First-principles data

When Ge3C in P3m1 is calculated with PET-OMat-S (machine-learned potential), the shear modulus (Hill average) is 41.87 GPa, the Young's modulus (Hill average) is 107.2 GPa, the elastic constant C11 is 123.7 GPa, the elastic constant C12 is 49.52 GPa, the elastic constant C13 is 55.92 GPa and the elastic constant C33 is 173.9 GPa.